DFT results

| compound | space group | case | functional | volume [Å³/atom] |
|---|---|---|---|---|
| F₆NbZn | P312 | +1.6% (0001) biaxial strain | PET-OMAD-S (machine-learned potential) | 13.3 |